Simulation summary

Within DFT (r2SCAN), the strontium gadolinium aluminum oxide SrGdAlO4 [Cmcm, no. 63] is found to have a cell volume per atom of 12.0 Å3/atom. Within DFT (r2SCAN), CuMg2AlTe4 [I-4] is found to have a bulk modulus K of 45 GPa. Be7O6S [P63, no. 173] was studied in r2SCAN+rVV10, where its volumetric mass density equals 2.91 g/cm^3, its signed distance to the hull of all other phases (positive above) equals 156 meV per atom and its cohesive energy per atom equals 5.98 eV/atom. Within DFT (r2SCAN), the (11-20) face of magnesium tantalum arsenide MgTaAs2 [P63/mmc, no. 194] is found to have a work function φ of 4.57 eV. Within an optimally tuned hybrid (PBE-based, with a spin-orbit correction), Tl2TiO3 [Pnma] is found to have a calculated energy difference ΔEg between the smallest direct and fundamental band gaps using the optimally tuned (OT) hybrid of 0.04 eV. Within hybrid DFT (HSE06), the barium yttrium copper telluride BaYCuTe3 [Cmcm, no. 63] is found to have a calculated minimum direct band gap of 1.52 eV and a calculated fundamental gap including spin–orbit effects of 0.95 eV. Within DFT (PBEsol), a (012)-oriented BaCaPd3PtTl2In2 surface [Pm, no. 6] is found to have a surface energy of 0.71 J m⁻². Cu2ZnSiSe4 [I-4, no. 82] was studied in hybrid DFT (HSE06), where its magnetic moment per atom equals 0.00 μ_B/atom. Ba4Ti6HO13 [I4/mmm, no. 139] was studied in DFT (r2SCAN), where its elastic shear modulus equals 79 GPa and its elastic modulus (E) equals 201 GPa. The (01-18) face of silver cobalt oxide Ag2CoO2 [R-3m, no. 166] (no spin) was studied in r2SCAN+U+rVV10, where its surface energy equals 1.50 J m⁻². Within r2SCAN+rVV10, the (201) face of Ba8Ga3 intermetallic [C2/m, no. 12] is found to have a surface energy of 0.45 J m⁻². Within r2SCAN+U+rVV10, the (001) surface of TaMo2O8 [Cm] (remark: may be polar) is found to have a surface energy of 0.54 J m⁻². Within hybrid DFT (HSE06), Lu4Zr3O10SCl2 [Pm, no. 6] is found to have a calculated band-gap energy of 4.57 eV. Ta3GaSi5 [C2] was studied in DFT (r2SCAN), where its volumetric mass density equals 9.45 g/cm^3, its signed distance to the hull of all other phases (positive above) equals 13 meV per atom, its cohesive energy per atom equals 5.98 eV/atom and its D(EF) equals 0.18 per eV per atom. Within r2SCAN+rVV10, KCu4Sn2 intermetallic [R-3m, no. 166] is found to have a cell volume per atom of 20.4 Å3/atom. Ga(OH)2F [P-1, no. 2] was studied in vdW-DF3-opt2, where its heat of formation equals -1.71 eV/atom. Experiment gives CaTe (B1, Fm-3m) a density of 4.33 g/cm³. Experiment gives CaTe (Fm-3m) a cohesive energy of 662 kJ/mol (heats of formation). Within r2SCAN+rVV10, CaTe [P63/mmc] is found to have a volumetric mass density of 3.54 g/cm^3, a signed distance to the hull of all other phases (positive above) of 173 meV per atom and a cohesive energy per atom of 4.10 eV/atom. a (0001)-oriented AgGa(CO3)2 surface [R-3, no. 148] (another cut) was studied in r2SCAN+rVV10 (remark: may be polar), where its surface energy equals 1.15 J m⁻². the aluminum zirconium nitride AlZr6N8 [Fm-3m, no. 225] was studied in DFT (r2SCAN), where its magnetic moment per atom equals 0.00 μ_B/atom. The (11-21) face of tantalum cobalt silicide Ta2Co3Si [P63/mmc, no. 194] was studied in DFT (r2SCAN), where its surface energy equals 2.88 J m⁻². the lead gallium fluoride PbGaF7 [P21, no. 4] was studied in r2SCAN+rVV10, averaged at 300 K, where its mean hole effective mass mh* equals 14.87 m_e. KTi6Nb3Pb3Sn2 [C2/m, no. 12] was studied in r2SCAN+rVV10, where its ⟨γ⟩_Wulff equals 0.49 J m⁻², its area fraction of the dominant facet family in the Wulff shape equals 75 %, its flatness of the crystal's equilibrium form equals 5.57, its elongation ratio of the Wulff shape equals 1.04, its sphericity Ψ of the equilibrium particle shape equals 0.57 and its E_f of a 5 nm nanoparticle equals -0.119 eV/atom. In the lab, AgSbS2 (C2/c) shows a band gap of 1.7 eV (miargyrite). α-AgSbS2 [C2/c] was studied in hybrid DFT (HSE06), where its calculated minimum direct band gap equals 2.14 eV. PaS2 [P-3m1] was studied in r2SCAN+rVV10 (remark: the magnetic order is undecided), where its magnetic moment per atom equals 0.33 μ_B/atom. Experiment gives MgGeP2 (sphalerite, F-43m) a band gap of 2.0 eV. chalcopyrite MgGeP2 was studied in hybrid DFT (HSE06), where its calculated band-gap energy equals 2.11 eV. Within HSE06+D3, TaIBr3 [C2/m, no. 12] is found to have a calculated minimum direct band gap of 1.83 eV, a calculated fundamental gap including spin–orbit effects of 1.73 eV, a volumetric mass density of 6.17 g/cm^3 and a signed distance to the hull of all other phases (positive above) of 4 meV per atom. Within DFT (r2SCAN), the (210) face of yttrium hafnium zirconium nitride YHf2ZrN4 [P21/m, no. 11] is found to have a surface energy of 1.50 J m⁻². a (110)-oriented Ag2MgSiSe4 surface [I-4, no. 82] was studied in r2SCAN+rVV10, where its surface energy equals 0.62 J m⁻². Within DFT (r2SCAN), TiNi3 intermetallic [P63/mmc, no. 194] is found to have a volumetric mass density of 8.17 g/cm^3, a signed distance to the hull of all other phases (positive above) of 6 meV per atom, a cohesive energy per atom of 5.12 eV/atom and a D(EF) of 0.21 per eV per atom. Within r2SCAN+rVV10, a (211)-oriented CdIn2GeP4 surface [I-42m, no. 121] is found to have a surface energy of 0.92 J m⁻². the hafnium germanide Hf4Ge3 [I-43d, no. 220] was studied in DFT (r2SCAN), where its cell volume per atom equals 19.0 Å3/atom. Within r2SCAN+rVV10, ThNi3 intermetallic [Pmma, no. 51] is found to have a volumetric mass density of 11.15 g/cm^3, a signed distance to the hull of all other phases (positive above) of 16 meV per atom, a cohesive energy per atom of 5.64 eV/atom and a D(EF) of 0.55 per eV per atom.